Simulation summary

GGA-PBEsol run on wurtzite AlN with 4.17% Lu on the cation sublattice, stress-free, Al46Lu2N48 SQS supercell, one configuration, monodomain (remark: the same calculation in r2SCAN+rVV10 missed its lab check) finished: piezoelectric charge coefficient (d33) = 7.0 pm/V, piezoelectric charge coefficient (d31) = -2.9 pm/V, piezoelectric charge coefficient (d15) = -3.3 pm/V, film piezoelectric modulus d33,f under substrate clamping, along c = 5.02 pm/V
harmonic transition-state theory on r²SCAN+rVV10//rev-vdW-DF2 run on surface reaction CH3_ads → CH2_ads + H_ads on single-crystal Cu(111) (remark: the same calculation in rev-vdW-DF2 missed its lab check on barriers) finished: log10 k_fwd (s⁻¹) at 200 °C = -0.8, log10 k_fwd (s⁻¹) at 300 °C = 1.5, log10 k_fwd (s⁻¹) at 400 °C = 3.2, log10 of the site-normalized backward rate constant in s⁻¹ at unit coverages, 300 °C = 6.7
r²SCAN on r²SCAN+rVV10 geometries run on α-cristobalite SiO2(101) surface with 4.9 single silanol groups per nm², intact adsorbed acetic acid, θ = 0.61 nm⁻² finished: vacuum level (VL) shift due to the adsorbate, referenced to the adsorbate-free surface = -0.31 eV
r²SCAN + a Boltzmann size-effect model run on LiRhAl2 (Fm-3m), (001) top surface, current along [110], single crystal with fully diffuse surfaces (remark: not checked against measurements; its bulk resistivity comes from a calculation that missed its lab check) finished: ρ_film (5 nm, 295 K) = 17.2 μΩ·cm, ρ_film (10 nm, 295 K) = 13.1 μΩ·cm, ρ_film (20 nm, 295 K) = 10.8 μΩ·cm
LAK run on orthorhombic AlPt2 (Pmma), r2SCAN-optimized geometry with lattice parameters b < c < a finished: specific Sharvin conductance, (111) plane = 0.155 ×10¹⁵ S/m²
PBEsol (partly with r²SCAN force constants) + T-matrix and Boltzmann transport run on zinc-blende AlAs (F-43m), O on As's site, charge +1, O relaxed off the site, no free-carrier scattering, 1e20 defects/cm³ (remark: the same calculation in r2SCAN missed its lab check on dopants that give free carriers; the defect's scattering is probably a little low) finished: lattice thermal conductivity (T = 300 K, boundary mean free path Λ_b = 20 nm) = 5.42 W/mK, lattice thermal conductivity (T = 300 K, boundary mean free path Λ_b = 100 nm) = 10.0 W/mK, lattice thermal conductivity (T = 300 K, boundary mean free path Λ_b = 1000 nm) = 17.2 W/mK
HSE06 ΔSCF on r²SCAN geometries run on beta-silicon nitride (P6_3/m), bismuth at the silicon position, charge +1, atom: Bi with 4 N at 2.02 to 2.04 Å, part of the defect (remark: such values missed their lab check, which had only other elements; the frozen core may make Bi's shifts too large) finished: Bi 4f core-level shift with respect to Bi_Si in the -1 charge state = 2.17 eV
r²SCAN run on single H trapped at an O vacancy in amorphous In–Ga–O with an In:Ga cation ratio of 1:5 (remark: a learned potential made the glass; not checked against measurements) finished: σ(ΔE) over sites per H for vacancy filling from H2(g), q_empty = 0, q_filled = +1, E_F = E_CBM = 0.35 eV, σ(ΔE) over sites per H for vacancy filling from H2(g), q_empty = +2, q_filled = +1, E_F = E_CBM = 0.59 eV